Simulation summary

r2SCAN with semicore states gives an O atom (bonded to 2 Ga and 2 Zn at 1.88 to 2.35 Å) in amorphous InGaZnO4 of low density (4.75 g/cm³) (defect-free, quenched sample 8) (remark: such values missed their lab check; a learned potential made the glass; the sign means little, as η is near 1) a nuclear quadrupole coupling constant C_Q of ¹⁷O of 3.51 MHz.
r2SCAN gives an O atom (bonded to 3 In; 2.67 Å from the defect) at interstitial H (charge +1; as a hydroxyl; nearest metals In at 2.6 Å, In at 2.6 Å, In at 2.8 Å, In at 2.9 Å and In at 3.1 Å) in a-InGaZnO (In:Ga:Zn = 3:1:1) (remark: such values missed their lab check; a learned potential made the glass) a nuclear quadrupole coupling constant C_Q of ¹⁷O of 4.84 MHz and an EFG asymmetry parameter η of 0.21.